formula; symmetry; functional; CBM spin splitting (G0W0+SOC, HSE06 starting point) [eV]; G0W0(HSE06) quasiparticle gap including SOC [eV]; separation between the CBM and the lowest empty d state in spin-orbit-corrected one-shot GW starting from HSE06 [eV]
9R-BaMnO3; R-3m, #166; spin-polarised G₀W₀@HSE06 (with PBEsol+U's spin-orbit coupling added); 0.00; 4.18; 0.00
GeVO4; I4_1md, #109; spin-polarised G₀W₀@HSE06 (with r2SCAN+U's spin-orbit coupling added); 0.00; 3.12; 0.00
ScV2O6; Cm, #8; spin-polarised G₀W₀@HSE06 (with r2SCAN+U's spin-orbit coupling added); 0.00; 2.27; 0.00
MnBO3; C2/c, #15; spin-polarised G₀W₀@HSE06 (with r2SCAN+U's spin-orbit coupling added); 1.92; 2.87; 0.00